compound, symmetry, system, functional, result
Ru4CuAl5, P4/mmm, "(110) surface, 8.5 Å film", DFT (PBEsol), workfunction 4.80 eV
(110) RhRb3H6 surface, #225, film thickness 12.2 Å, HSE06 hybrid DFT, ionisation energy 4.53 eV